Task: estimate the ωB97X-D3(BJ) result for gaseous AsH(OMe)⁻ (singlet, anion of: hydrido(methoxo)arsenic).
Answer: As-H distance (center to ligand) 1.547 Å, As-O distance 1.876 Å and H-As-O angle 95 degrees

Q: What does ωB97X-D3(BJ) give for gaseous AsH2(SH)⁻ (doublet, anion of: (sulfanyl)arsine)?
A: The As-H distance (center to ligand) is 1.521 Å, the As-S distance is 2.884 Å, the H-As-H angle is 92 degrees and the H-As-S angle is 88 degrees.

Task: estimate the ωB97X-D3(BJ) result for gaseous AsH2(SiH3) (name: (silyl)arsine).
Answer: As-H distance (center to ligand) 1.516 Å, As-Si distance 2.346 Å, H-As-H angle 93 degrees and H-As-Si angle 93 degrees

Task: estimate the ωB97X-D3(BJ) result for gaseous AsH(OMe) (name: hydrido(methoxo)arsenic).
Answer: As-H distance (center to ligand) 1.534 Å, As-O distance 1.776 Å and H-As-O angle 96 degrees

Task: estimate the ωB97X-D3(BJ) result for gaseous AsHPh⁺ (singlet, cation of: hydrido(phenyl)arsenic).
Answer: As-H distance (center to ligand) 1.523 Å, As-C distance (center to ligand) 1.827 Å and C-As-H angle 96 degrees

Q: What does ωB97X-D3(BJ) give for gaseous AsHBr2 (name: dibromoarsine)?
A: The As-H distance is 1.519 Å, the As-Br distance (center to ligand) is 2.320 Å, the Br-As-Br angle is 101 degrees and the Br-As-H angle is 94 degrees.

Q: What does ωB97X-D3(BJ) give for gaseous AsH2Cl (name: chloroarsine)?
A: The As-H distance (center to ligand) is 1.519 Å, the As-Cl distance is 2.180 Å, the Cl-As-H angle is 95 degrees and the H-As-H angle is 92 degrees.

Task: estimate the ωB97X-D3(BJ) result for gaseous AsH(CF3)⁺ (singlet, rearranged, cation of: hydrido(trifluoromethyl)arsenic).
Answer: As-H distance 1.530 Å and As-C distance 2.035 Å